CrNi2 (Cmcm, no. 63) by r2SCAN meta-GGA => EFG tensor eigenvalue Vzz for Cr -0.98 ×10²¹ V/m², ηQ(Cr) 0.30, unsigned quadrupole coupling constant (QCC) of Cr 3.56 MHz, highest-frequency Cr NQR line 1.81 MHz